Computed values

With r²SCAN, we obtain for AuTaS3 (Cmcm) (at 4 GPa) a volume of 18 Å³/atom. With OFR2, we obtain for InPtLaO6 (P312, no. 149) a volume of 14 Å³/atom.